Calculated properties

Task: estimate the r2SCAN+rVV10 result for MnSnI4 in P2/c.
Answer: modulus of elasticity in shear 8 GPa and tensile modulus 21 GPa

Task: estimate the r2SCAN+rVV10 result for Sc4SiS2 in Cmcm.
Answer: modulus of elasticity in shear 53 GPa and tensile modulus 135 GPa

Q: What does r2SCAN give for Ru2CaGeN in Cmcm?
A: The modulus of elasticity in shear is 62 GPa and the tensile modulus is 165 GPa.

Q: What does r2SCAN give for PtAcI in P-3m1?
A: The modulus of elasticity in shear is 7 GPa and the tensile modulus is 19 GPa.

Task: estimate the r2SCAN+rVV10 result for Mg6Se5S in C2/m.
Answer: modulus of elasticity in shear 49 GPa and tensile modulus 120 GPa

Task: estimate the r2SCAN result for ScB3O6 in C2.
Answer: modulus of elasticity in shear 26 GPa and tensile modulus 70 GPa

Q: What does r2SCAN give for MoNb2 in I4/mmm?
A: The modulus of elasticity in shear is 54 GPa and the tensile modulus is 148 GPa.

Task: estimate the r2SCAN+rVV10 result for La2Sc2O in P4/mmm.
Answer: modulus of elasticity in shear 47 GPa and tensile modulus 113 GPa

Task: estimate the r2SCAN result for La3SnC in Pm-3m.
Answer: modulus of elasticity in shear 44 GPa and tensile modulus 107 GPa

Task: estimate the r2SCAN result for YNaP2O7 in P2_1.
Answer: modulus of elasticity in shear 26 GPa and tensile modulus 62 GPa

Q: What does PBEsol give for Zr2Ni3Si in P63/mmc?
A: The modulus of elasticity in shear is 90 GPa and the tensile modulus is 232 GPa.

Task: estimate the r2SCAN result for Mn3B in Cmcm.
Answer: modulus of elasticity in shear 117 GPa and tensile modulus 261 GPa

Task: estimate the r2SCAN result for InSc2N in P6_3/mmc.
Answer: modulus of elasticity in shear 75 GPa and tensile modulus 184 GPa

Task: estimate the r2SCAN+rVV10 result for Pb3B2O6 in R-3.
Answer: modulus of elasticity in shear 17 GPa and tensile modulus 43 GPa

Task: estimate the r2SCAN result for Hf2N2S in P-3m1.
Answer: modulus of elasticity in shear 88 GPa and tensile modulus 227 GPa

Q: What does r2SCAN+rVV10 give for Hf3Li4S8 in R-3m?
A: The modulus of elasticity in shear is 35 GPa and the tensile modulus is 88 GPa.

Q: What does r2SCAN give for Al6PtBa in Imm2?
A: The modulus of elasticity in shear is 49 GPa and the tensile modulus is 120 GPa.

Task: estimate the r2SCAN result for CuPt17La27 in P1.
Answer: modulus of elasticity in shear 13 GPa and tensile modulus 36 GPa

Q: What does r2SCAN give for Rh3ZrGe2 in P6_3/mmc?
A: The modulus of elasticity in shear is 76 GPa and the tensile modulus is 203 GPa.

Q: What does r2SCAN give for Ag2Ga2Se3S in C2?
A: The modulus of elasticity in shear is 18 GPa and the tensile modulus is 48 GPa.

Q: What does r2SCAN give for Ga3Mg3N5 in P-1?
A: The modulus of elasticity in shear is 52 GPa and the tensile modulus is 126 GPa.

Q: What does r2SCAN give for InBiO4 in Cmmm?
A: The modulus of elasticity in shear is 65 GPa and the tensile modulus is 171 GPa.

Q: What does PBEsol give for Zn4Ag8Ca in I4/mmm?
A: The modulus of elasticity in shear is 29 GPa and the tensile modulus is 79 GPa.

Q: What does r2SCAN+U give for VO in Pmmn?
A: The modulus of elasticity in shear is 105 GPa and the tensile modulus is 264 GPa.